TaW (Pm-3m), (110) surface, 6.9 Å film
functional: WC
remark: doubtful: it includes the strain energy of another functional's geometry
surface energy per unit area: 3.22 J m⁻²

ordered Sn$_{0.25}$Si$_{0.75}$(010) slab (Fmm2), H-terminated 14.5 Å slab
functional: PBEsol
theoretical E$_{g}$: 0.44 eV

cobalt aluminide (CoAl) (P6$_{3}$/mmc), (10-10) facet, t$_{film}$ = 9.3 Å
functional: PBE
remark: doubtful: the cells may differ in a second way, such as a distortion that only some of them made, so their differences needn't come from the stated change
vacuum work function: 4.19 eV

GST124 (GeSb$_{2}$Te$_{4}$) (R3m)
functional: HSE06
theoretical largest energy gap near the Fermi level: 0.338 eV
theoretical gap between the highest occupied and lowest unoccupied levels: 0.338 eV